DFT results

1. shorted FeCAP made of (001)-oriented Pca21 Hf0.5Zr0.5O2 and Mo(110) electrodes, 8 cation planes thick, ordered alloy, bcc Mo strained to fit the film, abrupt single-domain model, polarization counted from cubic fluorite, with Zr in place of all the outermost cations at its top interface: LDA on r2SCAN+rVV10 geometries (remark: not checked against measurements; such voltages were far off in lab checks, mostly with the wrong sign) built-in voltage (top electron barrier minus bottom, at zero displacement field) 0.38 V
2. polar orthorhombic Hf0.5Zr0.5O2(111) thin film (space group Pca2_1) with rhodium (111) top and bottom electrodes shorted together, 6 cation planes thick, ordered alloy, fcc Rh strained to fit the film, abrupt single-domain model, polarization counted from cubic fluorite, with 1 O removed for each outermost cation at its top interface: LDA on r2SCAN+rVV10 geometries (remark: not checked against measurements; such voltages were far off in lab checks, mostly with the wrong sign) built-in voltage (top electron barrier minus bottom, at zero displacement field) -0.45 V
3. shorted capacitor of polar (Pca21) Hf0.5Zr0.5O2 (001) on Ti-ended TiN(111) and under Ta-ended TaN(111), 8 cation planes thick, ordered alloy, rock-salt TiN and rock-salt TaN strained to fit the film, abrupt single-domain model, polarization counted from cubic fluorite: LDA on r2SCAN+rVV10 geometries (remark: not checked against measurements; an electrode reconstructed; such voltages were far off in lab checks, mostly with the wrong sign) built-in voltage (top electron barrier minus bottom, at zero displacement field) 0.61 V
4. wurtzite Al0.67Sc0.33N(0001) film sandwiched between two Mo(110) electrodes under short-circuit boundary conditions, 8 cation planes thick, ordered alloy with zigzag chains of the rarer cation, bcc Mo strained to fit the film, single domain, with Si in place of all the outermost cations at its top interface: TASK on r2SCAN+rVV10 geometries (remark: not checked against measurements; an interface reacted; such voltages were far off in lab checks, mostly with the wrong sign) built-in voltage (top electron barrier minus bottom, at zero displacement field) 0.31 V
5. wurtzite Al0.67Sc0.33N(0001) film sandwiched between two W(110) electrodes under short-circuit boundary conditions, 8 cation planes thick, ordered alloy with zigzag chains of the rarer cation, bcc W strained to fit the film, abrupt single-domain model, with 1/3 N removed for each outermost cation at its top interface: TASK on r2SCAN+rVV10 geometries (remark: not checked against measurements; such voltages were far off in lab checks, mostly with the wrong sign) built-in voltage (top electron barrier minus bottom, at zero displacement field) -0.22 V
6. short-circuited CoSi2(001)/Hf0.5Zr0.5O2(001)/CoSi2(001) capacitor with a ferroelectric Pca2_1 film and Si-terminated electrodes, 8 cation planes thick, ordered alloy, fluorite-type CoSi2 strained to fit the film, abrupt single-domain model, polarization counted from cubic fluorite, with 1/2 O added for each outermost cation at its top interface: LDA on r2SCAN+rVV10 geometries (remark: not checked against measurements; the electrode is strained by up to 5.1%; such voltages were far off in lab checks, mostly with the wrong sign) built-in voltage (top electron barrier minus bottom, at zero displacement field) 0.24 V
7. shorted FeCAP made of (001)-oriented Pca21 ZrO2 and W(110) electrodes, 8 cation planes thick, bcc W strained to fit the film, abrupt single-domain model, polarization counted from cubic fluorite, with 1/2 H added for each outermost cation at its top interface: RPBE on r2SCAN+rVV10 geometries (remark: not checked against measurements; such voltages were far off in lab checks, mostly with the wrong sign) built-in voltage (top electron barrier minus bottom, at zero displacement field) -0.09 V
8. (0001)-oriented wurtzite-type AlN between Ru(0001) electrodes at zero bias, 8 cation planes thick, hcp Ru strained to fit the film, abrupt single-domain model, with 1/3 N added for each outermost cation at its top interface: LDA on r2SCAN+rVV10 geometries (remark: not checked against measurements; such voltages were far off in lab checks, mostly with the wrong sign) built-in voltage (top electron barrier minus bottom, at zero displacement field) -0.36 V
9. a shorted capacitor of tetragonal (P4mm) PbZr0.5Ti0.5O3 (001) between TiC(001) electrodes, 16 cation planes thick, ending in (Zr,Ti)O2 below and PbO above, ordered alloy, rock-salt TiC strained to fit the film, abrupt single-domain model: RPBE on r2SCAN+rVV10 geometries (remark: not checked against measurements; the electrode is strained by up to 7.7%; carriers spilled into the film in r2SCAN+rVV10, so barriers and fields reflect a pinned band edge, not the interface; such voltages were far off in lab checks, mostly with the wrong sign) built-in voltage (top electron barrier minus bottom, at zero displacement field) 0.26 V
10. metal-ferroelectric-metal stack of (001)-oriented P4mm BaTiO3 and Pt(001) electrodes at zero bias, 17 cation planes, BaO-terminated, fcc Pt strained to the film, abrupt single-domain model, with Sr in place of all the outermost cations at the top interface: PBEsol on r2SCAN+rVV10 geometries (remark: not checked against measurements; such voltages were far off in lab checks, mostly with the wrong sign) built-in voltage (top electron barrier minus bottom, at zero displacement field) -0.17 V
11. shorted FeCAP made of (111)-oriented Pca21 ZrO2 and Ru(0001) electrodes, 6 cation planes thick, hcp Ru strained to fit the film, abrupt single-domain model, polarization counted from cubic fluorite, with 1/2 O removed for each outermost cation at its top interface: LDA on r2SCAN+rVV10 geometries (remark: not checked against measurements; such voltages were far off in lab checks, mostly with the wrong sign) built-in voltage (top electron barrier minus bottom, at zero displacement field) -0.23 V
12. polar orthorhombic Hf0.5Zr0.5O2(111) thin film (space group Pca2_1) with iridium (111) top and bottom electrodes shorted together, 6 cation planes thick, ordered alloy, fcc Ir strained to fit the film, abrupt single-domain model, polarization counted from cubic fluorite, with 1/2 H added for each outermost cation at its top interface: RPBE on r2SCAN+rVV10 geometries (remark: not checked against measurements; such voltages were far off in lab checks, mostly with the wrong sign) built-in voltage (top electron barrier minus bottom, at zero displacement field) -0.08 V